First-principles data

YSO (P1, No. 1), ordering with Cm symmetry, 64% of pairs unlike by SevenNet-0 (machine-learned potential) => energy relative to the Cm ordering with 82% unlike pairs 71.26 meV atom⁻¹